Pr2Ag2O5 in C2/m by r2SCAN+SOC => theoretical bandgap energy 0.00 eV
TiTaRuCo5 in Pmm2, neutral Co vacancy (site 5 of 5), 32-atom cell by DFT-r2SCAN => electronic DOS in a window of about ±0.4 eV centered on the Fermi energy 0.746 states/eV per atom, spin polarization around the Fermi energy -70.04 %, M_tot per cell 20.18 μB, highest spin moment of any atom 1.627 μB
Ta3WMo in C2/m by vdW-DF2 (remark: doubtful: it includes the strain energy of another functional's geometry) => ΔH_f -0.06 eV atom⁻¹
gamma-manganese dioxide in C2/m, (001) face, film thickness 10.5 Å by HISS (remark: not the ground state) => magnetic moment 1.00 μB/atom
Rb3MgH5 in I4/mcm, In substituting for Mg, 1 in 4 by WC (remark: doubtful: it includes the strain energy of another functional's geometry) => substitution energy E_sub 2.18 eV
Ba2MgAu3Zn4 in P-4m2, Mn at the Mg position, sublattice concentration 1/4 by DFT-r2SCAN => electronic DOS in a window of about ±0.4 eV centered on the Fermi energy 0.502 states/eV per atom, spin polarization around the Fermi energy -4.49 %, M_tot per cell 3.992 μB, highest spin moment of any atom 4.326 μB
Ge4TeSe3 in Pm-3m by DFT (LDA) => Debye temperature from elastic constants 334.6 K
Pt4S3Se5 in Cm, 2D slab, 2-layer stack by rVV10 (remark: doubtful) => ionization potential 5.00 eV
SrCaGe in P-62m by DFT-r2SCAN => ΔH_f -0.69 eV atom⁻¹
Pd2AuSi4 in R-3m, Al at the Si position (7-fold site), sublattice concentration 1/28 by DFT-r2SCAN => substitution energy E_sub -0.82 eV
RbK2NbO4 in I-42m, (100) face, film thickness 14.8 Å by DFT-r2SCAN => E_vac − E_CBM 1.86 eV
Zr3Ir in I-42m, (100) surface, 13.3 Å film by DFT-PBEsol => workfunction 3.46 eV
TiAl in P3m1, neutral Al vacancy (site 2 of 5), 40-atom cell by DFT-r2SCAN => mean outward displacement of first-shell atoms from the defect site -0.009 Å, displacement d_max of the most displaced host atom 0.065 Å
Hf2MnRh in P4/mmm, (110) face, film thickness 11.2 Å by DFT-HSE06 => electronic DOS in a window of about ±0.2 eV centered on the Fermi energy 0.299 states/eV per atom, spin polarization around the Fermi energy -15.03 %, highest spin moment of any atom 3.867 μB
Mg3Y3Pt2Al in P-62m, (10-10) face, film thickness 12.9 Å by mBEEF => workfunction 3.30 eV
ZrNbSb in I4/mmm, (001) face, film thickness 22.3 Å by DFT-PBEsol => electronic DOS in a window of about ±0.2 eV centered on the Fermi energy 0.663 states/eV per atom
TiTa5 in P2_1/m by DFT-r2SCAN => electronic DOS in a window of about ±0.4 eV centered on the Fermi energy 1.365 states/eV per atom
NbW2MoS8 in Pmm2, neutral S vacancy (site 3 of 4), 24-atom cell, from the pure elements by SevenNet-0 (machine-learned potential) (remark: doubtful: it includes the strain energy of another functional's geometry) => formation energy E_f 2.28 eV
Ga4NP2As in Cm by PET-OMAD-S (machine-learned potential) => ΔH_f -0.30 eV atom⁻¹
Sr2Rh5Sb4 in Fmmm, Ge at the Sb position, sublattice concentration 1/12 by DFT (LDA) (remark: doubtful: it includes the strain energy of another functional's geometry) => substitution energy E_sub -0.42 eV
Ti2AgAl3 in R-3m, neutral He interstitial, 24-atom cell by DFT-PBEsol (remark: doubtful) => M_tot per cell 1.107 μB, highest spin moment of any atom 0.174 μB
Ba5Ga in P4/mmm by DFT-PBEsol => bulk modulus K 11 GPa
TiMo3S2Se6 in P3m1 by r2SCAN+rVV10 => length of lattice vector a 3.310 Å, cell length c 25.68 Å
Sr3SiO in Pnma, (100) surface, 10.6 Å film by DFT-r2SCAN => ionization potential 1.89 eV